formula & space group & system & functional & result & observed \\
\hline
Ga$_7$Mg$_{16}$Ag$_8$SbTe$_{32}$ & I$\bar{4}$2m & no spin & HSEsol & crystallographic density D$_x$ 4.86 g/cm^3 & - \\
CaBi6V4O20 & P-1 & - & r2SCAN+U & crystallographic density D$_x$ 6.64 g/cm^3; decomposition energy (negative if stable) -9 meV/atom & - \\
SnHgAg$_2$SeS$_3$ & P1 & - & r2SCAN+rVV10 & crystallographic density D$_x$ 5.96 g/cm^3; decomposition energy (negative if stable) 26 meV/atom; atomization energy per atom 3.10 eV per atom & - \\
Zr$_2$AlFeCa$_3$SiO$_{12}$ & I$\bar{4}$2d & - & r2SCAN+U & crystallographic density D$_x$ 4.08 g/cm^3; decomposition energy (negative if stable) -9 meV/atom & - \\
Ti$_5$AuMg$_4$O$_{16}$ & P1 & - & r2SCAN meta-GGA & crystallographic density D$_x$ 4.53 g/cm^3; decomposition energy (negative if stable) 97 meV/atom; atomization energy per atom 5.84 eV per atom & - \\
Pb$_7$GeO$_{16}$ & Immm & - & r2SCAN meta-GGA & crystallographic density D$_x$ 9.11 g/cm^3; decomposition energy (negative if stable) 40 meV/atom; atomization energy per atom 3.87 eV per atom & - \\
Na2TeO4 & Pbcn & - & r2SCAN meta-GGA & crystallographic density D$_x$ 4.34 g/cm^3; decomposition energy (negative if stable) -22 meV/atom; atomization energy per atom 3.81 eV per atom & density 4.28 g/cm³ (orthorhombic, measured density) \\
ZnBa$_2$N$_2$ & I4/mmm & - & r2SCAN+rVV10 & crystallographic density D$_x$ 5.52 g/cm^3; decomposition energy (negative if stable) -55 meV/atom; atomization energy per atom 3.81 eV per atom & - \\
Tm3Mg2Al & P-3m1 & - & r2SCAN meta-GGA & crystallographic density D$_x$ 6.55 g/cm^3; decomposition energy (negative if stable) 8 meV/atom; density of states at the Fermi level 0.78 per eV per atom & - \\
Ti$_2$Ge & I4/mcm & - & r2SCAN meta-GGA & crystallographic density D$_x$ 5.77 g/cm^3; decomposition energy (negative if stable) 60 meV/atom; atomization energy per atom 5.03 eV per atom; density of states at the Fermi level 0.43 per eV per atom & - \\
SmRbGeSe$_4$ & P2$_1$2$_1$2$_1$ & - & r2SCAN+rVV10 & crystallographic density D$_x$ 4.98 g/cm^3; decomposition energy (negative if stable) -23 meV/atom & density 4.95 g/cm³ (orthorhombic, calculated from X-ray cell) \\
BiBr2F & Immm & - & r2SCAN+rVV10 & crystallographic density D$_x$ 5.46 g/cm^3; decomposition energy (negative if stable) 60 meV/atom; atomization energy per atom 2.97 eV per atom & - \\
Al36CP36 & P3m1 & no spin & r2SCAN meta-GGA & crystallographic density D$_x$ 2.99 g/cm^3; atomization energy per atom 3.94 eV per atom; density of states at the Fermi level 0.139 per eV per atom & - \\
Dy2Zr2O7 & Fd-3m & - & r2SCAN meta-GGA & crystallographic density D$_x$ 7.14 g/cm^3; decomposition energy (negative if stable) 55 meV/atom & Dy2Zr2O7 (fluorite, Fm-3m): density 7.273 g/cm³ (theoretical full density) \\
ThCeSi$_4$ & I$\bar{4}$m2 & - & r2SCAN meta-GGA & crystallographic density D$_x$ 6.56 g/cm^3; decomposition energy (negative if stable) 11 meV/atom; atomization energy per atom 5.40 eV per atom; density of states at the Fermi level 0.84 per eV per atom & - \\
iron ditelluride & Pa$\bar{3}$ & - & r2SCAN meta-GGA & crystallographic density D$_x$ 6.96 g/cm^3; decomposition energy (negative if stable) 46 meV/atom; atomization energy per atom 3.11 eV per atom; density of states at the Fermi level 0.43 per eV per atom & FeTe2 (Pnnm): cohesive energy 3.02 eV per atom (atomization enthalpy at 298 K, from formation enthalpy); FeTe2 (marcasite, Pnnm): density 8.07 g/cm³ (from X-ray cell) \\